Calculated properties

With HSE, we obtain for Hg6Zn5CdSe4Te8 (Fmm2) (remark: doubtful: it includes the strain energy of another functional's geometry) an energy of mixing from Hg3Zn3Se2Te4 and Hg3Cd3Se2Te4 in the Pmm2 structure of 2.645 meV/atom. With HSE, we obtain for Hg6ZnCd5Se4Te8 (Fmm2) (remark: doubtful: it includes the strain energy of another functional's geometry) an energy of mixing from Hg3Zn3Se2Te4 and Hg3Cd3Se2Te4 in the Pmm2 structure of 0.605 meV/atom.